| Formula | Space group | Method | Remark | Mixing enthalpy with respect to C2/m La3Tl4Sn2 and C2/m La3Al4Sn2 [meV/atom] |
|---|---|---|---|---|
| La3Al3TlSn2 | Cm | optB88-vdW | doubtful: it includes the strain energy of another functional's geometry | 33.63 |
| La3Al2Tl2Sn2 | Cm | optB88-vdW | doubtful: it includes the strain energy of another functional's geometry | 43.54 |